Simulation summary

Compound & Space group & Functional & Mean net atomic charge of Li from Bader analysis [e] & Mean net atomic charge of Ir from Bader analysis [e] & Mean net atomic charge of B from Bader analysis [e] \\
\hline
IrLiB & Fddd, No. 70 & r2SCAN & 0.87 & -0.91 & 0.05 \\